Computed values

When intermetallic Fe<sub>5</sub>Ir<sub>4</sub> (space group I4/mmm) (+1.2% shear strain between [110] and [001]) is calculated with HSE06 hybrid DFT (remark: not the ground state), the calculated band-gap energy is 0.0 eV. We ran HSE06 hybrid DFT on F<sub>3</sub>NO<sub>4</sub>Sn<sub>3</sub> (space group R3) and found that its calculated band-gap energy is 2.9 eV. When intermetallic CrRuIrGa (space group R3m) (-2% uniaxial strain along [1-100]) is calculated with HSE06 hybrid DFT (remark: doubtful), the calculated band-gap energy is 0.2 eV. We ran r2SCAN meta-GGA on MgAgAlSe<sub>3</sub> (magnesium silver aluminum selenide) (space group Cm) (Cm order with 71% unlike pairs) and found that its calculated band-gap energy is 1.4 eV. We ran HSE06@PBE on TaNbN<sub>2</sub> (tantalum niobium nitride) (space group Imm2) (-1% biaxial strain in the (001) plane) and found that its calculated band-gap energy is 0.8 eV. Experiment gives unstrained GeS2 (amorphous) an optical gap of 3.15 eV. When germanium(IV) sulfide (space group I-42d) (+2% biaxial strain in the (100) plane) is calculated with DFT-LDA, the calculated band-gap energy is 2.3 eV. Experimentally, unstrained As2SSe2 (amorphous) has an optical gap of 1.62 eV (298 K, photon energy where absorption coefficient is about 8 cm-1, optical transmission). We ran r²SCAN+D3(BJ) on As<sub>2</sub>SSe<sub>2</sub> (space group R-3m) (+2.4% uniaxial strain along [11-20]) and found that its calculated band-gap energy is 0.5 eV. When BaLuP2O8 (space group P-3m1) (+1% biaxial strain in the (0001) plane) is calculated with HSE03+SOC, the calculated band-gap energy is 0.0 eV. We ran DFT (PBEsol) on YRhP (yttrium rhodium phosphide) (space group I4<sub>1</sub>md) and found that its calculated band-gap energy is 0.0 eV. We ran HSE06 hybrid DFT on CsInS<sub>2</sub> (cesium indium sulfide) (space group R-3m) and found that its calculated band-gap energy is 2.9 eV. When BaBi<sub>2</sub>HfO<sub>6</sub> (barium bismuth hafnium oxide) (space group R3) is calculated with SCAN, the calculated band-gap energy is 3.2 eV. When CdZr<sub>3</sub>Se (cadmium zirconium selenide) (space group Cmcm) is calculated with AM05, the calculated band-gap energy is 0.0 eV. When O<sub>2</sub>SbTi<sub>3</sub> (space group P-3m1) (at 9 GPa) is calculated with DFT (PBEsol), the calculated band-gap energy is 0.0 eV. When intermetallic VAu<sub>5</sub>Ag<sub>2</sub> (space group I4/mmm) is calculated with r²SCAN+rVV10, the calculated band-gap energy is 0.0 eV. We ran HSE06 hybrid DFT on intermetallic RuCu<sub>3</sub>Al<sub>5</sub> (space group I-4m2) and found that its calculated band-gap energy is 0.0 eV. When HfNbMoS6 (space group R3) is calculated with HSE06 hybrid DFT (remark: not the ground state; doubtful), the calculated band-gap energy is 0.3 eV.